gas-phase oxidative addition of GeH4 to MoCl4 to form MoH(GeH3)Cl4
functional: transition-state theory with Eckart tunneling on ωB97M-V//ωB97X-D3(BJ)
remark: this method missed its lab check on rates; part of the path wasn't followed, so the barrier may be higher; needs a change of spin, so may be far slower; may be far slower at low pressure; a path in another spin may be far faster
log10 of the high-pressure rate constant k∞ (cm³ molecule⁻¹ s⁻¹) on the singlet potential energy surface at T = 100 °C: -33.3
log10 of the high-pressure rate constant k∞ (cm³ molecule⁻¹ s⁻¹) on the singlet potential energy surface at T = 200 °C: -29.1
log10 of the high-pressure rate constant k∞ (cm³ molecule⁻¹ s⁻¹) on the singlet potential energy surface at T = 300 °C: -26.3
log10 of the high-pressure rate constant k∞ (cm³ molecule⁻¹ s⁻¹) on the singlet potential energy surface at T = 400 °C: -24.3